Relaxed structures from a DFT study of the reaction O-AlMe(OiPr)* + OH → O-Al(OH)(OiPr)* + Me (ligand's substitution by a radical; following O-H* + AlMe2(OiPr) → O-AlMe(OiPr)* + CH4; the grafted Al is bonded to one O and one OH of the surface) on hydroxylated α-Al2O3(0001), with 15.3 bridging OH per nm²

They can include metastable forms and reference structures, such as a clean host or a free molecule. Learned potentials proposed many of the starting structures, and made any amorphous part.

A slab (Al50C4H31O86, net moment 1 μB), relaxed in r2SCAN+rVV10 with the first 35 atoms held:
171
Lattice="12.5758 0 0 -6.2879 10.891 0 0 0 25" pbc="T T F"
Al 0.001 0 6
Al 8.085 1.556 6
Al 3.594 3.112 6
Al -0.897 4.668 6
Al 7.187 6.224 6
Al 2.696 7.78 6
Al -1.796 9.335 6
O 11.002 0.59 6.137
O 1.299 1.069 6.137
O 3.871 1.453 6.137
O 6.511 2.146 6.137
O 9.383 2.625 6.137
O -0.621 3.009 6.137
O 2.019 3.702 6.137
O 4.892 4.181 6.137
O 7.464 4.565 6.137
O -2.472 5.258 6.137
O 0.401 5.737 6.137
O 2.972 6.121 6.137
O 5.612 6.814 6.137
O -4.091 7.293 6.137
O -1.519 7.677 6.137
O 1.121 8.369 6.137
O 3.994 8.848 6.137
O 6.565 9.233 6.137
O -3.37 9.925 6.137
O -0.498 10.404 6.137
O 2.074 10.788 6.137
Al 5.39 1.038 7.002
Al 0.899 2.594 7.002
Al 8.984 4.149 7.002
Al 4.492 5.705 7.002
Al 0.001 7.261 7.002
Al -4.49 8.817 7.002
Al 3.594 10.373 7.002
Al 2.695 0.517 7.281
Al 10.78 2.074 7.281
Al 6.291 3.631 7.283
Al 1.796 5.187 7.275
Al -2.695 6.744 7.28
Al 5.393 8.298 7.283
Al 0.898 9.857 7.281
O 4.277 0.069 8.286
O 6.789 0.561 8.281
O 9.598 0.932 8.28
O -0.214 1.613 8.278
O 2.299 2.109 8.271
O 5.108 2.491 8.284
O 7.867 3.178 8.283
O 10.378 3.671 8.276
O 0.613 4.043 8.269
O 3.381 4.734 8.278
O 5.892 5.226 8.283
O 8.701 5.6 8.282
O -1.122 6.294 8.268
O 1.402 6.789 8.272
O 4.208 7.155 8.281
O 6.973 7.843 8.283
O -3.091 8.34 8.28
O -0.285 8.716 8.284
O 2.477 9.402 8.283
O 4.993 9.891 8.28
O -4.772 10.265 8.279
Al 3.595 3.104 9.142
Al -0.905 4.669 9.141
Al 2.695 7.783 9.146
Al 8.086 1.557 9.154
Al 7.195 6.224 9.156
Al -1.802 9.341 9.159
Al -6.281 10.882 9.155
Al 5.388 1.038 9.624
Al 0.892 2.572 9.602
Al 8.984 4.153 9.621
Al 4.5 5.706 9.605
Al -0.019 7.282 9.599
Al -4.482 8.816 9.621
Al 3.595 10.374 9.613
O -0.624 3.222 10.44
O 2.219 3.59 10.416
O 0.197 5.645 10.399
O 8.364 0.12 10.466
O 11.19 0.472 10.468
O 1.121 0.956 10.467
O 3.868 1.68 10.477
O 6.692 2.037 10.48
O 9.197 2.519 10.468
O 4.695 4.089 10.49
O 7.462 4.788 10.473
O -2.281 5.144 10.481
O 2.962 6.336 10.461
O 5.8 6.703 10.466
O 8.307 7.185 10.478
O -1.524 7.901 10.471
O 1.305 8.245 10.485
O 3.809 8.734 10.463
O 6.572 9.454 10.468
O -3.18 9.815 10.479
O -0.673 10.296 10.473
Al 1.74 5.16 11.222
Al 2.706 0.518 11.434
Al 10.784 2.067 11.387
Al 6.29 3.633 11.411
Al -2.68 6.728 11.422
Al 5.403 8.3 11.385
Al 0.914 9.857 11.395
Al -0.012 0.024 11.727
Al 8.068 1.581 11.729
Al 3.57 3.137 11.716
Al -0.878 4.647 11.724
Al 7.165 6.246 11.725
Al 2.697 7.785 11.724
Al -1.796 9.343 11.728
O 0.676 4.289 12.515
O 4.232 7.299 12.55
O 6.95 0.44 12.617
O 9.608 1.094 12.571
O -0.41 1.55 12.619
O 2.433 2.039 12.57
H 0.328 2.185 12.625
O 5.096 2.689 12.584
O 7.665 3.099 12.637
O -2.021 3.532 12.61
O 3.113 4.717 12.637
O 6.032 5.122 12.619
O 8.689 5.769 12.598
O -1.289 6.181 12.572
O 6.766 7.769 12.63
O -2.931 8.218 12.621
O -0.244 8.865 12.591
O 2.289 9.303 12.628
O 5.142 9.777 12.604
O -4.767 10.446 12.594
O -2.21 10.856 12.636
H 4.803 0.607 12.692
H 8.416 3.716 12.668
H 3.86 5.35 12.663
O 1.59 6.641 12.686
H 0.712 7.069 12.732
H 7.515 8.388 12.655
H 3.045 9.915 12.659
H -1.614 3.255 13.435
H 6.421 4.832 13.448
H 5.52 9.501 13.442
H 7.344 0.174 13.451
H 9.778 1.37 13.471
H 2.453 2.114 13.532
H 5.212 2.897 13.511
H 8.801 6.072 13.499
H -1.004 6.246 13.498
H 4.389 7.543 13.462
H -2.581 8.015 13.49
H -0.123 9.192 13.484
H -4.592 10.737 13.489
Al 1.547 5.003 13.863
O 0.32 5.877 14.837
O 2.232 3.774 14.935
H 2.813 7.519 15.003
H 4.144 6.198 15.195
H -1.973 4.537 15.275
H -0.588 3.442 15.476
C 3.247 6.691 15.545
H 1.893 3.71 15.827
C -1.13 4.28 15.926
H -1.784 6.958 16.033
C -0.21 5.49 16.075
H 2.843 6.418 16.507
C -0.951 6.672 16.684
H 0.607 5.215 16.768
H -0.283 7.529 16.777
H -1.528 3.954 16.89
H -1.357 6.432 17.669

A slab (Al50C4H31O86, net moment 1 μB), relaxed in r2SCAN+rVV10 with the first 35 atoms held:
171
Lattice="12.5758 0 0 -6.2879 10.891 0 0 0 25" pbc="T T F"
Al 0.001 0 6
Al 8.085 1.556 6
Al 3.594 3.112 6
Al -0.897 4.668 6
Al 7.187 6.224 6
Al 2.696 7.78 6
Al -1.796 9.335 6
O 11.002 0.59 6.137
O 1.299 1.069 6.137
O 3.871 1.453 6.137
O 6.511 2.146 6.137
O 9.383 2.625 6.137
O -0.621 3.009 6.137
O 2.019 3.702 6.137
O 4.892 4.181 6.137
O 7.464 4.565 6.137
O -2.472 5.258 6.137
O 0.401 5.737 6.137
O 2.972 6.121 6.137
O 5.612 6.814 6.137
O -4.091 7.293 6.137
O -1.519 7.677 6.137
O 1.121 8.369 6.137
O 3.994 8.848 6.137
O 6.565 9.233 6.137
O -3.37 9.925 6.137
O -0.498 10.404 6.137
O 2.074 10.788 6.137
Al 5.39 1.038 7.002
Al 0.899 2.594 7.002
Al 8.984 4.149 7.002
Al 4.492 5.705 7.002
Al 0.001 7.261 7.002
Al -4.49 8.817 7.002
Al 3.594 10.373 7.002
Al 2.695 0.517 7.281
Al 10.78 2.074 7.281
Al 6.291 3.631 7.283
Al 1.796 5.187 7.275
Al -2.695 6.744 7.28
Al 5.393 8.298 7.283
Al 0.898 9.857 7.281
O 4.277 0.069 8.285
O 6.789 0.561 8.281
O 9.599 0.932 8.28
O -0.214 1.614 8.278
O 2.299 2.11 8.272
O 5.108 2.491 8.285
O 7.868 3.178 8.284
O 10.379 3.67 8.275
O 0.613 4.043 8.269
O 3.382 4.734 8.278
O 5.892 5.225 8.283
O 8.7 5.6 8.282
O -1.122 6.294 8.268
O 1.402 6.789 8.273
O 4.208 7.155 8.282
O 6.972 7.843 8.282
O -3.091 8.34 8.28
O -0.285 8.716 8.284
O 2.477 9.402 8.284
O 4.993 9.891 8.28
O -4.772 10.265 8.278
Al 3.594 3.105 9.143
Al -0.905 4.669 9.139
Al 2.695 7.783 9.147
Al 8.087 1.557 9.155
Al 7.195 6.223 9.155
Al -1.802 9.341 9.16
Al -6.28 10.883 9.155
Al 5.388 1.038 9.623
Al 0.893 2.574 9.603
Al 8.983 4.153 9.62
Al 4.5 5.705 9.606
Al -0.018 7.281 9.599
Al -4.481 8.816 9.621
Al 3.595 10.374 9.613
O -0.624 3.222 10.441
O 2.219 3.594 10.419
O 0.198 5.644 10.399
O 8.365 0.12 10.467
O 11.19 0.472 10.468
O 1.12 0.955 10.466
O 3.867 1.679 10.477
O 6.693 2.037 10.48
O 9.198 2.52 10.469
O 4.695 4.089 10.492
O 7.462 4.788 10.474
O -2.282 5.143 10.477
O 2.964 6.335 10.464
O 5.8 6.702 10.466
O 8.307 7.184 10.476
O -1.523 7.901 10.47
O 1.305 8.246 10.485
O 3.809 8.735 10.463
O 6.572 9.453 10.467
O -3.18 9.815 10.478
O -0.672 10.297 10.473
Al 1.74 5.164 11.233
Al 2.705 0.518 11.437
Al 10.784 2.068 11.388
Al 6.29 3.633 11.411
Al -2.681 6.728 11.419
Al 5.403 8.3 11.381
Al 0.914 9.857 11.394
Al -0.012 0.023 11.727
Al 8.069 1.581 11.728
Al 3.571 3.132 11.716
Al -0.879 4.648 11.719
Al 7.165 6.245 11.726
Al 2.695 7.784 11.726
Al -1.797 9.341 11.728
O 0.67 4.289 12.519
O 4.233 7.3 12.548
O 6.954 0.441 12.621
O 9.608 1.096 12.572
O -0.41 1.549 12.618
O 2.435 2.036 12.569
H 0.329 2.183 12.623
O 5.1 2.686 12.581
O 7.667 3.1 12.637
O -2.016 3.537 12.617
O 3.115 4.705 12.649
O 6.035 5.121 12.624
O 8.691 5.768 12.597
O -1.28 6.19 12.56
O 6.766 7.769 12.628
O -2.936 8.218 12.615
O -0.245 8.873 12.595
O 2.29 9.304 12.63
O 5.142 9.776 12.605
O -4.768 10.445 12.594
O -2.21 10.852 12.638
H 4.8 0.606 12.695
H 8.419 3.717 12.667
H 3.856 5.344 12.67
O 1.597 6.634 12.684
H 0.708 7.037 12.734
H 7.517 8.387 12.653
H 3.049 9.913 12.659
H 7.365 0.171 13.446
H -1.593 3.263 13.436
H 6.438 4.822 13.443
H 5.529 9.496 13.438
H 9.777 1.379 13.471
H 2.422 2.15 13.529
H 5.215 2.888 13.509
H 8.805 6.068 13.499
H -1.055 6.195 13.503
H 4.397 7.554 13.456
H -2.603 8.013 13.491
H -0.13 9.235 13.475
H -4.59 10.739 13.488
Al 1.544 4.957 13.883
O 0.265 5.754 14.835
O 2.223 3.686 14.915
H 4.252 6.002 14.993
H 2.896 7.303 15.029
H -1.32 7.802 15.313
C 3.411 6.468 15.485
H 1.737 3.522 15.724
H -2.084 6.296 15.877
C 0.062 6.335 16.089
C -1.298 7.028 16.087
H 0.825 7.109 16.28
H 3.163 6.17 16.491
H -0.568 4.499 17.023
H -1.515 7.504 17.045
C 0.146 5.305 17.21
H 1.148 4.876 17.266
H -0.081 5.753 18.181

A slab (Al50C4H31O86, net moment 1 μB), relaxed in r2SCAN+rVV10 with the first 35 atoms held:
171
Lattice="12.5758 0 0 -6.2879 10.891 0 0 0 25" pbc="T T F"
Al 0.001 0 6
Al 8.085 1.556 6
Al 3.594 3.112 6
Al -0.897 4.668 6
Al 7.187 6.224 6
Al 2.696 7.78 6
Al -1.796 9.335 6
O 11.002 0.59 6.137
O 1.299 1.069 6.137
O 3.871 1.453 6.137
O 6.511 2.146 6.137
O 9.383 2.625 6.137
O -0.621 3.009 6.137
O 2.019 3.702 6.137
O 4.892 4.181 6.137
O 7.464 4.565 6.137
O -2.472 5.258 6.137
O 0.401 5.737 6.137
O 2.972 6.121 6.137
O 5.612 6.814 6.137
O -4.091 7.293 6.137
O -1.519 7.677 6.137
O 1.121 8.369 6.137
O 3.994 8.848 6.137
O 6.565 9.233 6.137
O -3.37 9.925 6.137
O -0.498 10.404 6.137
O 2.074 10.788 6.137
Al 5.39 1.038 7.002
Al 0.899 2.594 7.002
Al 8.984 4.149 7.002
Al 4.492 5.705 7.002
Al 0.001 7.261 7.002
Al -4.49 8.817 7.002
Al 3.594 10.373 7.002
Al 2.695 0.517 7.28
Al 10.78 2.075 7.281
Al 6.291 3.631 7.282
Al 1.795 5.187 7.277
Al -2.694 6.743 7.281
Al 5.392 8.298 7.282
Al 0.898 9.857 7.281
O 4.278 0.068 8.284
O 6.79 0.562 8.281
O 9.6 0.934 8.279
O -0.214 1.614 8.28
O 2.299 2.109 8.272
O 5.109 2.491 8.281
O 7.868 3.178 8.282
O 10.382 3.67 8.278
O 0.613 4.042 8.274
O 3.376 4.733 8.283
O 5.889 5.226 8.28
O 8.7 5.6 8.281
O -1.119 6.294 8.273
O 1.4 6.789 8.274
O 4.205 7.155 8.281
O 6.972 7.843 8.28
O -3.091 8.339 8.278
O -0.283 8.716 8.283
O 2.476 9.404 8.283
O 4.992 9.892 8.279
O -4.772 10.265 8.278
Al 3.597 3.102 9.143
Al 2.693 7.785 9.147
Al 8.089 1.56 9.154
Al -0.905 4.67 9.151
Al 7.191 6.222 9.155
Al -1.801 9.338 9.155
Al -6.281 10.879 9.155
Al 5.392 1.039 9.62
Al 0.887 2.57 9.598
Al 8.984 4.156 9.623
Al 4.495 5.709 9.608
Al -0.015 7.28 9.603
Al -4.485 8.813 9.618
Al 3.597 10.378 9.612
O 2.207 3.571 10.432
O 0.209 5.645 10.416
O 8.366 0.129 10.462
O 11.192 0.476 10.47
O 1.121 0.956 10.466
O 3.873 1.68 10.471
O 6.69 2.04 10.479
O 9.2 2.523 10.47
O -0.611 3.227 10.459
O 4.689 4.086 10.48
O 7.457 4.788 10.468
O -2.277 5.14 10.477
O 2.95 6.345 10.462
O 5.798 6.705 10.46
O 8.305 7.183 10.472
O -1.523 7.906 10.466
O 1.304 8.254 10.488
O 3.812 8.738 10.458
O 6.57 9.454 10.464
O -3.178 9.815 10.469
O -0.673 10.299 10.474
Al 1.754 5.147 11.232
Al 2.708 0.515 11.402
Al 10.789 2.071 11.392
Al 6.282 3.636 11.409
Al -2.686 6.728 11.414
Al 5.404 8.298 11.394
Al 0.916 9.868 11.388
Al -0.011 0.018 11.73
Al 8.068 1.59 11.727
Al 3.559 3.148 11.721
Al -0.874 4.66 11.745
Al 7.161 6.245 11.725
Al 2.714 7.808 11.723
Al -1.799 9.339 11.724
O 4.233 7.307 12.546
O 6.941 0.45 12.611
O 9.605 1.101 12.574
O -0.404 1.541 12.628
O 2.435 2.023 12.597
O 5.08 2.697 12.596
O 7.654 3.102 12.635
O -2.008 3.527 12.623
O 0.678 4.349 12.587
O 3.092 4.738 12.584
O 6.016 5.126 12.598
H 3.854 5.349 12.639
O 8.683 5.758 12.582
O -1.332 6.185 12.563
O 6.769 7.769 12.624
O -2.943 8.226 12.609
H 7.523 8.382 12.649
O -0.244 8.865 12.599
O 2.294 9.336 12.611
O 5.138 9.779 12.598
H 3.045 9.955 12.639
O -4.757 10.439 12.572
O -2.206 10.865 12.63
H 4.825 0.598 12.666
H 0.352 2.154 12.657
H 8.391 3.736 12.67
O 1.581 6.748 12.747
H 0.733 7.244 12.759
H 7.333 0.185 13.446
H -1.583 3.23 13.433
H -0.932 6.347 13.442
H 9.767 1.388 13.473
H 2.749 1.817 13.48
H 5.218 2.951 13.509
H 6.344 4.882 13.466
H 8.838 6.001 13.495
H 4.367 7.502 13.48
H -2.612 8.003 13.48
H -0.139 9.208 13.489
H 5.457 9.491 13.456
H -4.588 10.675 13.484
Al 1.471 5.25 13.887
O 0.091 5.993 14.793
H -1.534 4.752 15.025
H 3.061 8.592 15.015
O 2.569 4.741 15.142
H -2.199 7.114 15.395
C 3.804 8.015 15.549
C -0.88 5.414 15.626
H 3.698 6.94 15.615
H 2.24 4.893 16.029
H 4.588 8.517 16.098
C -1.755 6.521 16.2
H 0.316 3.748 16.335
C -0.275 4.571 16.742
H -2.566 6.118 16.811
H -1.151 7.194 16.812
H -1.058 4.147 17.375
H 0.371 5.19 17.371

A slab (Al50C3H28O86), relaxed in r2SCAN+rVV10 with the first 35 atoms held:
167
Lattice="12.5758 0 0 -6.2879 10.891 0 0 0 25" pbc="T T F"
Al 0.001 0 6
Al 8.085 1.556 6
Al 3.594 3.112 6
Al -0.897 4.668 6
Al 7.187 6.224 6
Al 2.696 7.78 6
Al -1.796 9.335 6
O 11.002 0.59 6.137
O 1.299 1.069 6.137
O 3.871 1.453 6.137
O 6.511 2.146 6.137
O 9.383 2.625 6.137
O -0.621 3.009 6.137
O 2.019 3.702 6.137
O 4.892 4.181 6.137
O 7.464 4.565 6.137
O -2.472 5.258 6.137
O 0.401 5.737 6.137
O 2.972 6.121 6.137
O 5.612 6.814 6.137
O -4.091 7.293 6.137
O -1.519 7.677 6.137
O 1.121 8.369 6.137
O 3.994 8.848 6.137
O 6.565 9.233 6.137
O -3.37 9.925 6.137
O -0.498 10.404 6.137
O 2.074 10.788 6.137
Al 5.39 1.038 7.002
Al 0.899 2.594 7.002
Al 8.984 4.149 7.002
Al 4.492 5.705 7.002
Al 0.001 7.261 7.002
Al -4.49 8.817 7.002
Al 3.594 10.373 7.002
Al 2.695 0.517 7.28
Al 10.779 2.075 7.281
Al 6.291 3.631 7.283
Al 1.795 5.187 7.277
Al -2.695 6.743 7.281
Al 5.392 8.298 7.283
Al 0.898 9.857 7.281
O 4.277 0.068 8.283
O 6.79 0.562 8.281
O 9.599 0.933 8.28
O -0.215 1.615 8.28
O 2.299 2.109 8.271
O 5.109 2.491 8.281
O 7.868 3.178 8.283
O 10.381 3.67 8.276
O 0.612 4.042 8.273
O 3.377 4.733 8.282
O 5.889 5.226 8.282
O 8.699 5.6 8.28
O -1.119 6.294 8.271
O 1.401 6.789 8.274
O 4.206 7.155 8.281
O 6.972 7.843 8.281
O -3.092 8.339 8.278
O -0.284 8.716 8.283
O 2.477 9.403 8.284
O 4.992 9.892 8.28
O -4.773 10.265 8.278
Al 3.596 3.102 9.143
Al -0.906 4.669 9.148
Al 2.693 7.784 9.147
Al 8.089 1.559 9.155
Al 7.192 6.222 9.155
Al -1.8 9.339 9.156
Al -6.282 10.88 9.154
Al 5.391 1.039 9.619
Al 0.886 2.573 9.599
Al 8.984 4.154 9.622
Al 4.496 5.708 9.607
Al -0.016 7.28 9.602
Al -4.485 8.812 9.618
Al 3.596 10.378 9.614
O 2.208 3.574 10.431
O 0.207 5.644 10.411
O 8.365 0.127 10.465
O 11.191 0.476 10.47
O 1.121 0.956 10.464
O 3.872 1.68 10.471
O 6.69 2.039 10.48
O 9.2 2.523 10.472
O -0.616 3.227 10.455
O 4.69 4.086 10.482
O 7.457 4.788 10.469
O -2.279 5.142 10.473
O 2.957 6.344 10.462
O 5.796 6.705 10.465
O 8.305 7.183 10.474
O -1.523 7.904 10.467
O 1.303 8.252 10.486
O 3.812 8.738 10.465
O 6.57 9.454 10.464
O -3.18 9.814 10.47
O -0.675 10.299 10.472
Al 1.752 5.153 11.234
Al 2.707 0.514 11.404
Al 10.789 2.073 11.399
Al 6.283 3.634 11.409
Al -2.683 6.725 11.418
Al 5.405 8.3 11.391
Al 0.913 9.866 11.39
Al -0.011 0.022 11.727
Al 8.069 1.589 11.729
Al 3.56 3.142 11.719
Al -0.874 4.659 11.737
Al 7.162 6.244 11.725
Al 2.705 7.805 11.725
Al -1.802 9.338 11.725
O 6.944 0.45 12.615
O 9.606 1.101 12.576
O -0.407 1.543 12.625
O 2.434 2.021 12.594
O 5.082 2.693 12.594
O 7.655 3.103 12.635
O -2.012 3.538 12.622
O 0.675 4.329 12.571
O 3.096 4.725 12.596
O 6.017 5.125 12.602
O 8.685 5.761 12.588
O -1.303 6.197 12.555
O 4.226 7.307 12.559
O 6.767 7.768 12.628
O -2.942 8.221 12.614
O -0.249 8.877 12.597
O 2.289 9.327 12.617
O 5.143 9.779 12.602
O -4.76 10.438 12.574
O -2.209 10.864 12.63
H 4.821 0.599 12.668
H 0.341 2.164 12.66
H 8.396 3.733 12.67
H 3.859 5.335 12.651
O 1.587 6.704 12.713
H 0.71 7.145 12.735
H 7.522 8.38 12.65
H 3.04 9.944 12.653
H 7.343 0.184 13.447
H 5.506 9.501 13.446
H 9.774 1.38 13.476
H 2.734 1.831 13.486
H 5.215 2.944 13.508
H -1.604 3.281 13.454
H 6.356 4.869 13.463
H 8.822 6.022 13.499
H -1.039 6.227 13.499
H 4.373 7.507 13.483
H -2.6 7.998 13.482
H -0.147 9.248 13.475
H -4.592 10.686 13.483
Al 1.488 5.178 13.881
O 0.085 5.873 14.775
O 2.532 4.588 15.146
H 1.119 8.327 15.148
H -1.41 8.034 15.334
H 2.179 7.164 15.943
H 2.17 4.626 16.033
H -2.077 6.541 16.035
C 0.08 6.613 15.967
C 1.202 7.649 16.002
C -1.28 7.282 16.122
H 0.218 5.932 16.827
H 1.167 8.237 16.922
H -1.378 7.789 17.084

A slab (Al50C3H28O86), relaxed in r2SCAN+rVV10 with the first 35 atoms held:
167
Lattice="12.5758 0 0 -6.2879 10.891 0 0 0 25" pbc="T T F"
Al 0.001 0 6
Al 8.085 1.556 6
Al 3.594 3.112 6
Al -0.897 4.668 6
Al 7.187 6.224 6
Al 2.696 7.78 6
Al -1.796 9.335 6
O 11.002 0.59 6.137
O 1.299 1.069 6.137
O 3.871 1.453 6.137
O 6.511 2.146 6.137
O 9.383 2.625 6.137
O -0.621 3.009 6.137
O 2.019 3.702 6.137
O 4.892 4.181 6.137
O 7.464 4.565 6.137
O -2.472 5.258 6.137
O 0.401 5.737 6.137
O 2.972 6.121 6.137
O 5.612 6.814 6.137
O -4.091 7.293 6.137
O -1.519 7.677 6.137
O 1.121 8.369 6.137
O 3.994 8.848 6.137
O 6.565 9.233 6.137
O -3.37 9.925 6.137
O -0.498 10.404 6.137
O 2.074 10.788 6.137
Al 5.39 1.038 7.002
Al 0.899 2.594 7.002
Al 8.984 4.149 7.002
Al 4.492 5.705 7.002
Al 0.001 7.261 7.002
Al -4.49 8.817 7.002
Al 3.594 10.373 7.002
Al 2.695 0.517 7.28
Al 10.78 2.075 7.281
Al 6.291 3.631 7.282
Al 1.795 5.187 7.276
Al -2.694 6.743 7.281
Al 5.392 8.298 7.282
Al 0.898 9.857 7.281
O 4.278 0.068 8.284
O 6.79 0.562 8.281
O 9.6 0.934 8.28
O -0.214 1.614 8.28
O 2.299 2.109 8.271
O 5.109 2.491 8.281
O 7.868 3.178 8.283
O 10.381 3.67 8.276
O 0.613 4.042 8.272
O 3.377 4.734 8.282
O 5.889 5.226 8.282
O 8.7 5.6 8.281
O -1.12 6.294 8.271
O 1.401 6.789 8.273
O 4.206 7.155 8.282
O 6.972 7.843 8.281
O -3.092 8.34 8.279
O -0.283 8.716 8.283
O 2.477 9.404 8.284
O 4.992 9.892 8.28
O -4.772 10.265 8.278
Al 3.597 3.102 9.143
Al -0.906 4.67 9.147
Al 2.693 7.784 9.148
Al 8.089 1.559 9.155
Al 7.191 6.222 9.156
Al -1.8 9.339 9.157
Al -6.281 10.88 9.154
Al 5.392 1.039 9.62
Al 0.887 2.571 9.598
Al 8.983 4.155 9.622
Al 4.496 5.709 9.607
Al -0.016 7.281 9.603
Al -4.483 8.813 9.618
Al 3.596 10.377 9.613
O 2.209 3.573 10.429
O 0.208 5.643 10.408
O 8.366 0.128 10.463
O 11.192 0.476 10.47
O 1.122 0.956 10.464
O 3.873 1.68 10.472
O 6.691 2.04 10.48
O 9.2 2.524 10.471
O -0.615 3.226 10.454
O 4.69 4.087 10.482
O 7.457 4.789 10.469
O -2.279 5.14 10.474
O 2.954 6.345 10.465
O 5.797 6.706 10.465
O 8.305 7.184 10.475
O -1.524 7.905 10.465
O 1.305 8.253 10.485
O 3.813 8.738 10.464
O 6.571 9.454 10.464
O -3.179 9.813 10.472
O -0.674 10.298 10.473
Al 1.752 5.149 11.23
Al 2.71 0.515 11.404
Al 10.789 2.073 11.393
Al 6.282 3.636 11.409
Al -2.683 6.726 11.416
Al 5.405 8.3 11.391
Al 0.915 9.867 11.391
Al -0.01 0.021 11.726
Al 8.069 1.59 11.728
Al 3.558 3.147 11.721
Al -0.874 4.66 11.736
Al 7.163 6.244 11.726
Al 2.704 7.806 11.726
Al -1.799 9.339 11.727
O 6.943 0.451 12.611
O 9.608 1.102 12.573
O -0.403 1.544 12.624
O 2.432 2.023 12.592
O 5.08 2.696 12.595
O 7.655 3.104 12.636
O -2.003 3.533 12.631
O 0.678 4.333 12.566
O 3.093 4.734 12.596
O 6.018 5.126 12.603
H 3.855 5.343 12.646
O 8.685 5.761 12.589
O -1.31 6.195 12.55
O 4.226 7.308 12.559
O 6.767 7.768 12.628
O -2.937 8.221 12.619
O -0.243 8.869 12.591
O 2.291 9.331 12.614
O 5.144 9.779 12.602
H 3.041 9.949 12.649
O -4.758 10.438 12.574
O -2.207 10.865 12.631
H 4.824 0.598 12.669
H 0.351 2.159 12.652
H 8.393 3.736 12.673
O 1.575 6.722 12.728
H 0.712 7.193 12.742
H 7.522 8.381 12.652
H 7.329 0.184 13.449
H -1.56 3.235 13.431
H 5.506 9.5 13.446
H 9.768 1.384 13.474
H 2.723 1.839 13.488
H 5.216 2.946 13.509
H 6.36 4.87 13.462
H 8.825 6.027 13.498
H -1.008 6.263 13.482
H 4.372 7.506 13.484
H -2.578 7.988 13.478
H -0.123 9.186 13.488
H -4.588 10.683 13.483
Al 1.464 5.213 13.88
O 0.087 5.98 14.762
O 2.468 4.567 15.146
H -2.331 4.961 15.086
H -2.327 6.635 15.685
C -1.99 5.613 15.895
H 2.163 4.691 16.045
C -0.468 5.591 15.993
H -0.165 4.557 16.237
H -2.459 5.29 16.826
H -0.289 7.534 16.899
C 0.023 6.507 17.107
H 1.114 6.497 17.159
H -0.376 6.211 18.08
